Calculated properties

[rev-vdW-DF2 with HSE06 band edges] 2H-MoTe2 (space group P6_3/mmc), Y dopant on a Mo site, Δμi = 0 for all elements, relative to the elemental phases (remark: not checked against measurements): energy of defect formation with the Fermi level at the gap centre = -0.74 eV, thermodynamically stable charge state at EF = E_VBM + Eg/2 = -1 e
[HSE06] HfO2 (space group Pca2_1), K in an interstitial position, Δμi = 0 for all elements, relative to the elemental phases (remark: a lower state may be missing; not checked against measurements): energy of defect formation with the Fermi level at the gap centre = 6.41 eV, thermodynamically stable charge state at EF = E_VBM + Eg/2 = 1 e, formation energy at the VBM for charge state +1 = 3.37 eV, formation energy at the VBM for charge state 0 = 8.18 eV
[HSE06] ordered In0.125Al0.875N (space group Cm), Na in an interstitial position, ordered alloy, elemental reference states for all atomic chemical potentials (remark: a lower state may be missing; not checked against measurements): energy of defect formation with the Fermi level at the gap centre = 3.52 eV, thermodynamically stable charge state at EF = E_VBM + Eg/2 = 1 e, formation energy at the VBM for charge state +1 = 1.24 eV
[rev-vdW-DF2 with HSE06 band edges] wurtzite CdS (space group P63mc), interstitial Ru, with the pure elements as reservoirs (remark: a lower state may be missing; not checked against measurements): energy of defect formation with the Fermi level at the gap centre = 3.16 eV, thermodynamically stable charge state at EF = E_VBM + Eg/2 = 2 e
[HSE06] baddeleyite (ZrO2), Pt dopant on a Zr site, Δμi = 0 for all elements, relative to the elemental phases (remark: a hybrid suits this metal reservoir poorly; not checked against measurements): energy of defect formation with the Fermi level at the gap centre = 10.44 eV, thermodynamically stable charge state at EF = E_VBM + Eg/2 = 0.00 e, formation energy at the VBM for charge state +2 = 9.46 eV, formation energy at the VBM for charge state +1 = 9.51 eV, formation energy at the VBM for charge state 0 = 10.44 eV, formation energy at the VBM for charge state -2 = 16.27 eV
[r2SCAN+rVV10 with HSE06 band edges] romarchite (SnO), In dopant on a Sn site, Δμi = 0 for all elements, relative to the elemental phases (remark: an unsure finite-size correction; not checked against measurements): energy of defect formation with the Fermi level at the gap centre = 0.18 eV, thermodynamically stable charge state at EF = E_VBM + Eg/2 = -1 e
[HSE06] beta-Ga2O3, Ti in an interstitial position, Δμi = 0 for all elements, relative to the elemental phases (remark: a lower state may be missing; a hybrid suits this metal reservoir poorly; not checked against measurements): energy of defect formation with the Fermi level at the gap centre = -3.43 eV, thermodynamically stable charge state at EF = E_VBM + Eg/2 = 4 e, formation energy at the VBM for charge state +4 = -11.88 eV, formation energy at the VBM for charge state +3 = -9.01 eV, formation energy at the VBM for charge state +2 = -5.30 eV
[HSE06] GaAs, H dopant on an As site, Δμi = 0 for all elements, relative to the elemental phases (remark: not checked against measurements): energy of defect formation with the Fermi level at the gap centre = 3.38 eV, thermodynamically stable charge state at EF = E_VBM + Eg/2 = 0.00 e, formation energy at the VBM for charge state +2 = 2.24 eV, formation energy at the VBM for charge state 0 = 3.38 eV, formation energy at the VBM for charge state -2 = 5.55 eV
[rev-vdW-DF2 with HSE06 band edges] zinc-blende Ge0.5Si0.5 (space group F-43m), B dopant on a Ge site, Δμi = 0 for all elements, relative to the elemental phases (remark: not checked against measurements): energy of defect formation with the Fermi level at the gap centre = 0.12 eV, thermodynamically stable charge state at EF = E_VBM + Eg/2 = -1 e
[rev-vdW-DF2 with HSE06 band edges] h-BN (space group P6_3/mmc), Al dopant on a B site, Δμi = 0 for all elements, relative to the elemental phases (remark: not converged with the cell's size; not checked against measurements): energy of defect formation with the Fermi level at the gap centre = 2.53 eV, thermodynamically stable charge state at EF = E_VBM + Eg/2 = 0.00 e
[r2SCAN+rVV10 with HSE06 band edges] GeAsSe (space group Pnna), O in an interstitial position, Δμi = 0 for all elements, relative to the elemental phases (remark: a lower state may be missing; not checked against measurements): energy of defect formation with the Fermi level at the gap centre = -0.89 eV, thermodynamically stable charge state at EF = E_VBM + Eg/2 = 0.00 e
[rev-vdW-DF2 with HSE06 band edges] tetragonal PbTiO3, Ga dopant on a Pb site, Δμi = 0 for all elements, relative to the elemental phases (remark: not checked against measurements): energy of defect formation with the Fermi level at the gap centre = 0.50 eV, thermodynamically stable charge state at EF = E_VBM + Eg/2 = 1 e
[r2SCAN with HSE06 band edges] α-AlF3 (space group R-3c), interstitial Li, with the pure elements as reservoirs (remark: a lower state may be missing; not checked against measurements): energy of defect formation with the Fermi level at the gap centre = -2.44 eV, thermodynamically stable charge state at EF = E_VBM + Eg/2 = 1 e
[r2SCAN+rVV10 with HSE06 band edges] 2H-WS2 (space group P6_3/mmc), P in an interstitial position, Δμi = 0 for all elements, relative to the elemental phases (remark: a lower state may be missing; not checked against measurements): energy of defect formation with the Fermi level at the gap centre = 3.09 eV, thermodynamically stable charge state at EF = E_VBM + Eg/2 = -1 e
[r2SCAN+rVV10 with HSE06 band edges] 3R-MoS2 (space group R3m), interstitial B, with the pure elements as reservoirs (remark: a lower state may be missing; not checked against measurements): energy of defect formation with the Fermi level at the gap centre = 3.44 eV, thermodynamically stable charge state at EF = E_VBM + Eg/2 = -1 e
[r2SCAN with HSE06 band edges] beta-Si3N4 (space group P6_3/m), O dopant on a N site, 2c Wyckoff site, 3 Si neighbors at an average of 1.73 Å, chemical potentials referenced to the elemental phases (Δμi = 0) (remark: not checked against measurements): energy of defect formation with the Fermi level at the gap centre = -1.00 eV, thermodynamically stable charge state at EF = E_VBM + Eg/2 = 1 e
[HSE06] LiNbO3-type LiTaO3, Mo in an interstitial position, Δμi = 0 for all elements, relative to the elemental phases (remark: a lower state may be missing; the guest may have taken a host atom's site; a hybrid suits this metal reservoir poorly; not checked against measurements): energy of defect formation with the Fermi level at the gap centre = -1.10 eV, thermodynamically stable charge state at EF = E_VBM + Eg/2 = 4 e, formation energy at the VBM for charge state +5 = -14.72 eV, formation energy at the VBM for charge state +4 = -12.07 eV, formation energy at the VBM for charge state +3 = -9.02 eV, formation energy at the VBM for charge state +2 = -4.81 eV
[r2SCAN with HSE06 band edges] ZnInGaO4 (space group R3m), Re dopant on a Zn site, Δμi = 0 for all elements, relative to the elemental phases (remark: an unsure finite-size correction; not checked against measurements): energy of defect formation with the Fermi level at the gap centre = -0.06 eV, thermodynamically stable charge state at EF = E_VBM + Eg/2 = 3 e
[r2SCAN with HSE06 band edges] beta-MoSi2 (space group P6222), Ge on Si's site, with the pure elements as reservoirs (remark: an unsure finite-size correction; not checked against measurements): energy of defect formation with the Fermi level at the gap centre = 0.74 eV, thermodynamically stable charge state at EF = E_VBM + Eg/2 = 0.00 e
[HSE06] α-Al2O3, Hf dopant on an Al site, Δμi = 0 for all elements, relative to the elemental phases (remark: a hybrid suits this metal reservoir poorly; not checked against measurements): energy of defect formation with the Fermi level at the gap centre = 0.75 eV, thermodynamically stable charge state at EF = E_VBM + Eg/2 = 1 e, formation energy at the VBM for charge state +1 = -3.31 eV, formation energy at the VBM for charge state 0 = 3.45 eV, formation energy at the VBM for charge state -1 = 10.84 eV, formation energy at the VBM for charge state -3 = 26.70 eV
[r2SCAN with HSE06 band edges] tetragonal BaTiO3, La dopant on a Ti site, Δμi = 0 for all elements, relative to the elemental phases (remark: the perfect host is probably unstable at 0 K; not checked against measurements): energy of defect formation with the Fermi level at the gap centre = 2.84 eV, thermodynamically stable charge state at EF = E_VBM + Eg/2 = -1 e
[HSE06] cubic BAs (space group F-43m), In on B's site, with the pure elements as reservoirs (remark: not checked against measurements): energy of defect formation with the Fermi level at the gap centre = 3.04 eV, thermodynamically stable charge state at EF = E_VBM + Eg/2 = 0.00 e, formation energy at the VBM for charge state 0 = 3.04 eV
[rev-vdW-DF2 with HSE06 band edges] B-Nb2O5, B in an interstitial position, Δμi = 0 for all elements, relative to the elemental phases (remark: a lower state may be missing; not checked against measurements): energy of defect formation with the Fermi level at the gap centre = -4.29 eV, thermodynamically stable charge state at EF = E_VBM + Eg/2 = 3 e
[rev-vdW-DF2 with HSE06 band edges] 3C-SiC, Cr dopant on a C site, Δμi = 0 for all elements, relative to the elemental phases (remark: not checked against measurements): energy of defect formation with the Fermi level at the gap centre = 5.51 eV, thermodynamically stable charge state at EF = E_VBM + Eg/2 = 1 e